First-principles data

r²SCAN+rVV10 gives the reaction O-H* + Y(EtCp)3 → O-Y(EtCp)2* + EtCpH (first ligand exchange) on hydroxylated bixbyite Y2O3(111), with 3.1 bridging OH per nm² (1.94 nm² cell) (remark: not checked against measurements) a reaction energy from separated reactants to separated products of -0.39 eV, an E_rxn at the most stable site found (separated products vs. separated reactants) of -0.95 eV, a ΔE_rxn from the separated reactants to the adsorbed products, prior to desorption of -1.47 eV and a ΔE_des of the gaseous product of 1.08 eV.
optB86b-vdW on r²SCAN geometries predicts that In on Si's site in NbSi2 (space group P6222) (rich limits set by the pure elements or spontaneous vacancies, ignoring other compounds) (remark: not checked against measurements) has an In impurity formation energy in the Nb-rich limit, referenced to bulk In of 0.97 eV and an In impurity formation energy in the Si-rich limit, referenced to bulk In of 1.77 eV.
rev-vdW-DF2 predicts that atomic O on the Ru(0001) surface (the most weakly bound atom of an adsorbed layer of 10.5 O atoms/nm² (6 per cell), with the others left on the surface, most stable site) has a perpendicular height of oxygen measured from the outermost atoms of the clean surface of 1.48 Å, a nearest O–Ru separation of 2.04 Å, a nearest-neighbor O–O distance between this atom and the rest of the layer of 3.12 Å and a q_Bader(O) of -0.75 e.
HSE predicts that the Mg–Zr complex (MgAl–ZrAl) in α-Al2O3 (space group R-3c, no. 167) (charge -1, spin 1/2, about C1 symmetry, nucleus: Mg with 6 O at 1.92 to 2.13 Å, part of the defect, 2.83 Å from the atom with the most spin) (remark: the isotropic part lacks core polarization) has a magnesium-25 hyperfine interaction along the principal axis of weakest coupling of -0.25 MHz, a ²⁵Mg principal hyperfine coupling constant of intermediate magnitude of 0.37 MHz and a largest-magnitude ²⁵Mg A-tensor eigenvalue of 0.41 MHz.
r²SCAN+rVV10//rev-vdW-DF2 predicts that the step Al(CH3CH(CH2)CH3)Cl2* → AlCl2* + CH3CH(CH2)CH3* on the Al/Ru-terminated RuAl(110) surface (remark: this method puts whole depositions too far uphill; the slab's lower magnetic state isn't used) has a reaction energy with each species adsorbed separately of 0.02 eV.
rev-vdW-DF2 gives the band of the antisymmetric N-H stretch of NH2 bonded to Si (one mode per cell) at the reacting site after the step N-HfCl(NH2)2* + NH3 → N-Hf(NH2)3* + HCl (earlier: HfCl4 binds at N-H and loses Cl as HCl, then NH3 replaces the grafted group's Cl with NH2, releasing HCl (twice)) on NH2/NH-terminated β-Si3N4(0001) (6.0 NH2 nm⁻², 6.0 NH nm⁻²) (cell covering 1.5 square nanometres) (remark: not checked against measurements; the product may have lower forms) an out-of-plane IR intensity per cell of 0.4 km/mol.
r²SCAN on r²SCAN+rVV10 geometries predicts that a C atom (in C2H4; bonded to 2 H and C, and to Si of the surface) of reacted C2H4 (inserted into a surface Ge-Si bond) on Si0.5Ge0.5(100)-(2×1), with one Cl on each dimer atom (coverage 0.82 per nm²) (remark: one random arrangement of the alloy; other products may be lower) has a Q_Bader of C (ground state) of -0.68 e, a net Bader charge of the core-ionized carbon atom, core-hole charge included of -1.39 e and a screening electrons gained by the adsorbate with the core hole (Bader count, which overstates charge transfer) of 0.45.
binary-encounter-Bethe (BEB) theory on G0W0 levels//ωB97X-D3(BJ) predicts that gaseous RuFCl3 (name: trichlorofluororuthenium) (remark: not checked against measurements; a ground state's spin is unsure) has a rate coefficient for ionization by electron impact (Maxwell–Boltzmann distribution, k_BT_e = 2 eV) of 2.8e-16 m³/s, a rate coefficient for ionization by electron impact (Maxwell–Boltzmann distribution, k_BT_e = 3 eV) of 2.6e-15 m³/s, a rate coefficient for ionization by electron impact (Maxwell–Boltzmann distribution, k_BT_e = 5 eV) of 1.9e-14 m³/s and a rate coefficient for ionization by electron impact (Maxwell–Boltzmann distribution, k_BT_e = 10 eV) of 1.1e-13 m³/s.